Simulation summary

r2SCAN meta-GGA gives the recoil ejection of GeF from the surface of HF-modified Ge(100) (3.1 HF nm⁻² added to the bare p(2×2) buckled-dimer surface) (surface-normal impulse toward the vacuum on all of GeF, linked to the slab by 3 Ge–Ge bonds, its Ge located 1.66 Å below the uppermost atom, 1.28 nm² cell at 0 K) a mean length of the Ge-Ge bonds anchoring it to the surface, before the kick of 2.47 Å, an initial Ge-F bond length within the group of 1.78 Å and a Q_Bader(group) before recoil of -0.06 e.